When N on Si's site near the interface of pseudomorphic Si0.5Ge0.5 on Si(001) (depth in Si = 3.1 Å, relative to interface 1) is calculated with HISS (remark: one site in one model; shallow levels aren't counted), the stable charge state q at E_F = E_V (Si0.5Ge0.5) is 0.00 e and the stable defect charge state at E_F = E_C of Si0.5Ge0.5 is -1 e.
We ran TASK on a Si vacancy near the interface of HfO2/SiO2 on Si0.5Ge0.5(001) pseudomorphically strained to Si (at 7.4 Å into Si0.5Ge0.5 off interface 1, the Si0.5Ge0.5 (001) upper face bordering SiO2, with bonds to 4 Si) (remark: one site in one model; shallow levels aren't counted; the defect moves or rebonds away from this site; its rebonding leaves an atom further out short of a bond) and found that its stable charge state q at E_F = E_V (Si0.5Ge0.5) is 1 e and its stable defect charge state at E_F = E_C of Si0.5Ge0.5 is -2 e.